Computed values

crystal  case  functional  remark  result
initially bare bixbyite In2O3(111), after adsorbing 6.8 HBr per nm²  reaction HBr(g) → HBr(surface, split or whole), 1.78 nm² cell  HSE06//r2SCAN+rVV10  not checked against measurements; a rebuilt layer, which a real surface needn't reach  mean energy of reaction for building up this coverage from zero -1.61 eV; interval-averaged reaction energy (coverage from 5.1/nm² to the current coverage) -1.25 eV
I/Al(110) with 4.4 I atoms nm⁻² adsorbed on the originally clean surface  reaction 1/2 I2(g) → I(surface), 0.90 nm² surface cell  r2SCAN+rVV10  this method missed its lab check  mean energy of reaction for building up this coverage from zero -1.75 eV; interval-averaged reaction energy (coverage from 2.2/nm² to the current coverage) -1.73 eV